Simulation summary

With r2SCAN+D3(BJ)-ATM, we obtain for the (010) surface of ZrTiTe3 (space group P21/m) (5.7 Å film) a calculated band gap of 0.00 eV.

With DD-r2SCANH, we obtain for Cs₃YF₆ (space group P1̄) a calculated widest gap near the Fermi level of 11.43 eV and a calculated gap between filled and empty levels of 11.43 eV.

With r2SCAN, we obtain for the (110) facet of Mg₃Y₄Ru₂ (space group P2/m) (13.6 Å thick film) a surface energy of 1.24 J/m2.

Calculations on the (112̄0) facet of LiLa₂TaO₆ (space group R3̄) (5.7 Å thick film) with HSE06 yield an electron affinity of 1.71 eV.

With r2SCAN, we obtain for the point defect Liᵢ⁰ in Ca₆PtO₈ (space group Fm3̄m) (simulation box of 30 atoms) a net spin moment of the cell of 0.999 μB, a largest spin moment on one atom of 0.546 μB and a median energy of the optical transitions of 7.791 eV.

Calculations on the point defect Nb_As in Ge₂As₂Te₅ (space group P3̄m1) (on 1 of 8 sublattice sites) with r2SCAN50 yield a net spin moment of the cell of 2 μB and a largest spin moment on one atom of 1.719 μB.

Calculations on SrCaY₄O₈ (space group F4̄3m) with r2SCAN yield an energy of formation of -3.67 eV/atom.

Calculations on CoNi₅Ga₂ (space group I4/mmm) with SCAN yield a density of states within about 0.4 eV of the Fermi level of 0.704 states/eV per atom, a spin polarisation near the Fermi level of -60.61 % and a largest spin moment on one atom of 1.728 μB.

Calculations on Pb₅Se₂Te₃ (space group I4/mmm) with r2SCAN yield a volume of 32.8 Å³/atom.

Calculations on the (100) facet of VW₄Si₃ (space group I4/mcm) (9.6 Å thick film) with PBEsol yield a surface energy of 3.26 J/m2.

Calculations on the (110) surface of PdZn5 (space group Amm2) (4.6 Å film) with rev-vdW-DF2 (remark: doubtful: it includes the strain energy of another functional's geometry) yield a surface energy of 0.89 J/m2.

With LDA, we obtain for the (100) surface of TiNiGe2 (space group P4/nmm) (5.5 Å film) a density of states within about 0.2 eV of the Fermi level of 0.767 states/eV per atom.